Ti$_{5}$FeCo$_{4}$ (P4/mmm, tetragonal) by r2SCAN => V$_{zz}$(Fe) 0.52 ×10²¹ V/m², η of the EFG at Fe 0.00
Sc6SnAs2Se3 (C2/m) by r2SCAN => V$_{zz}$(Sn) 3.79 ×10²¹ V/m², η of the EFG at Sn 0.49, V$_{zz}$(As) 0.56 ×10²¹ V/m², η of the EFG at As 0.69, absolute value of eQV_zz/h at the arsenic nucleus 4.24 MHz, highest nuclear quadrupole resonance frequency of arsenic 2.28 MHz